Computed values

At the r2SCAN+rVV10 level, Ra2NBr (R-3m) shows an energy above the convex hull of 0.0 meV atom⁻¹, a cohesive energy of the solid of 3.71 eV atom⁻¹, a density of 7.19 g/cc and a SOC-corrected formation energy of -1.306 eV atom⁻¹.
According to DFT (r2SCAN), Mn3Ge2 (R-3m) has a maximum spin moment within an atomic sphere of 3.21 μ_B and an energy of the lowest competing magnetic order relative to the lowest altermagnetic order of -109 meV per magnetic atom.
According to hybrid DFT (HSE06), Ni2Te3O8 (C2/c) has a maximum absolute local magnetic moment on Ni (atomic-sphere integration) of 1.71 μ_B.
At the DFT (r2SCAN) level, MnCu3 (Pmmn) shows a d ln M/d ln V of 0.31 and an inverse volume compressibility of 138 GPa.
At the hybrid DFT (HSE06) level, TaCu2Se4 (#111) shows a maximum absolute local magnetic moment on Se (atomic-sphere integration) of 0.13 μ_B and a maximum absolute local magnetic moment on Cu (atomic-sphere integration) of 0.12 μ_B.
According to r2SCAN+rVV10 shifted to the HSE06 gap, Ba3Bi2O (Pbam) has a calculated E_onset − Eg of 0.42 eV, an E_onset (direct absorption, α = 10/μm) of 1.57 eV, a direct contribution to the absorption coefficient at 589 nm of 11 per μm and an ideal PCE at 0.5 μm absorber thickness (direct transitions only) of 14.7 %.
At the hybrid DFT (HSE06) level, TiSc2Te4 (#12) shows a calculated band gap of 0.87 eV.
According to DFT (r2SCAN), Al2NiSc3C (#227) has a μ0M of 0.022 T and a P(EF) of 13 %.